First-principles data

hafnium germanate (HfGeO4) in #115 was studied in rSCAN, where its electron band mass equals 0.27 m0.

Within PBE, Mg8S7Se in P3m1 (-0.5% uniaxial strain along [0001]) is found to have an electron band mass of 0.25 m0.

Within r2SCAN+D3(BJ)-ATM, Al2 In1 Sb3 in #1 (+3% strain applied along the [001] axis) is found to have an electron band mass of 0.17 m0.

Within PBEsol+D3(BJ), GaAl3As4 in Pm is found to have an electron band mass of 0.10 m0.

Al1 Ga3 In4 N8 in #6 was studied in PBE, where its electron band mass equals 0.08 m0.

Al3 As2 Sb1 in #156 was studied in PBE, where its electron band mass equals 0.09 m0.

ordered Ga0.2Al0.8P in #44 was studied in r2SCAN (remark: doubtful), where its electron band mass equals 0.33 m0.

Hf2ZrTiS8 in P2/m was studied in PBE+D3(BJ) (remark: doubtful), where its electron band mass equals 0.59 m0.

Ag2 As2 Hg1 Mg1 S6 in #1 (-0.75% strain applied along the [100] axis) was studied in r2SCAN, where its electron band mass equals 0.53 m0.

LiBiZr2Se6 in Pmm2 (at 1.5 GPa) was studied in LDA (remark: doubtful: the gap is so narrow that the bands may be inverted), where its electron band mass equals 0.57 m0.

rock-salt strontium monosulfide in #225 (+3% [001] uniaxial strain, lateral dimensions fixed) was studied in WC (remark: doubtful), where its electron band mass equals 0.40 m0.

A sheet of W2SSe3 (+1% uniaxial strain in its plane, at right angles to a shortest lattice vector) was studied in GFN1-xTB (tight binding), where its electron band mass equals 0.45 m0.

Within r2SCAN+rVV10, ordered W0.5Mo0.5Te2 in #59 (remark: doubtful: the k-points may have missed a band edge, or a crossing of bands) is found to have an electron band mass of 0.55 m0.

In the lab, SiC (P63mc) shows an electron mass of 0.61 m_e (6H). Within PBE, 6H-carborundum in #186 is found to have an electron band mass of 0.50 m0.

Al1 Ga1 In2 O6 in #187 was studied in WC, where its electron band mass equals 0.24 m0.

A 2D form of S1 Se1 Sn1 (uniaxial strain of +2.25% in the sheet plane, transverse to the shortest primitive vector) was studied in MS2, where its electron band mass equals 0.37 m0.

ordered W0.75Mo0.25O3 in #25 was studied in PBEsol (remark: doubtful), where its electron band mass equals 0.23 m0.

Mo1 Se2 Te2 W1 in #156 ((0001)-plane biaxial strain: -1.5%) was studied in PBE+rVV10L (remark: doubtful: the k-points may have missed a band edge, or a crossing of bands), where its electron band mass equals 0.43 m0.

Al1 Au1 Se2 in #31 was studied in LDA, where its electron band mass equals 0.26 m0.

Within r2SCAN, BST 50/50 (BaSrTi2O6) in #38 is found to have an electron band mass of 0.68 m0.

Ge1 O6 Si2 in #21 (pressurized to 12 GPa) was studied in PBE+D3(BJ), where its electron band mass equals 0.58 m0.

Within PBEsol+D3, Hg1 Se4 Te1 Zn4 in #44 ((001)-plane biaxial strain: -1.2%) is found to have an electron band mass of 0.07 m0.

Within PBE+D3, Ag1 Cu1 I3 K1 in #25 is found to have an electron band mass of 0.21 m0.

Within rSCAN, barium dichloride (BaCl2) in #62 ((100)-plane biaxial strain: -1.5%) is found to have an electron band mass of 0.65 m0.

Experiment gives CsI (Pm-3m) an electron mass of 0.96 m_e (CsCl type, polaron mass). Within r2SCAN, CsCl-type CsI in Pm-3m is found to have an electron band mass of 0.30 m0.

Ag1 F3 Li2 in #12 was studied in BLYP (remark: doubtful: it relaxed to a cell whose proportions differ from the given one's by over 8%), where its electron band mass equals 0.70 m0.

Pb2ZrTiO6 in Amm2 was studied in PBE (remark: doubtful), where its electron band mass equals 0.81 m0.

CdInGaSe4 in I-4 was studied in PBE+SOC, where its electron band mass equals 0.12 m0.

SbTaCl8 in P2 was studied in LDA (remark: doubtful), where its electron band mass equals 1.76 m0.

Within PBE, Lu1 O8 Ta2 Y1 in #5 ((001)-plane biaxial strain: +1.2%) (remark: doubtful) is found to have an electron band mass of 1.45 m0.

In experiments on unstrained GaAs (F-43m), the electron mass is 0.07 m_e (band edge). zinc-blende GaAs in F-43m (-2.4% biaxial strain in the (001) plane) was studied in PBE (remark: doubtful: the gap is so narrow that the bands may be inverted), where its electron band mass equals 0.02 m0.

Within r2SCAN, a 2D form of Ba1 Ge1 O2 (keeping the PbGeO2 lattice) is found to have an electron band mass of 1.15 m0.